Simulation summary

| compound | space group | system | functional | remark | ionization potential (IP) [eV] | measured |
|---|---|---|---|---|---|---|
| Ge<sub>2</sub>Sn (11-20) surface | P-3m1 | 8.6 Å thick hydrogen-passivated film | PBE | - | 4.50 | - |
| Ga<sub>5</sub>P<sub>2</sub>As<sub>3</sub> (100) surface | Imm2 | film thickness 7.9 Å | HSE06@PBE | - | 5.51 | - |
| In<sub>3</sub>Al<sub>2</sub>P<sub>5</sub> (11-20) surface | R3m | film thickness 4.0 Å | PBE | - | 5.55 | - |
| Cd<sub>2</sub>SeTe (11-20) surface | P3m1 | film thickness 6.8 Å | HSEsol | - | 6.21 | - |
| xenotime YPO4 | I41/amd | (110) surface, 12.2 Å film | r2SCAN | - | 7.67 | - |
| antifluorite Mg2Sn | Fm-3m | (110) surface, 14.3 Å film | PBEsol | - | 3.78 | - |
| Sn<sub>2</sub>Ge<sub>2</sub>SSe<sub>3</sub> | Pm | atomically thin sheet, 1L nanosheet | LDA | doubtful | 5.01 | - |
| SnSiO4 | Cmmm | (010) surface, 15.9 Å film | LDA | - | 7.42 | - |
| scheelite SrWO4 | I41/a | (001) surface, 8.9 Å film | PBEsol | - | 7.25 | - |
| zinc-blende aluminum antimonide (110) surface | - | film thickness 15.2 Å | r2SCAN | - | 5.06 | ionisation energy = 5.15 eV (single crystal, (110) face, photoelectric threshold) |
| chromium trichloride | - | atomically thin sheet | WC | - | 6.49 | - |
| karrooite (MgTi2O5) | Cmcm | (001) surface, 5.0 Å film | PBEsol | - | 5.99 | - |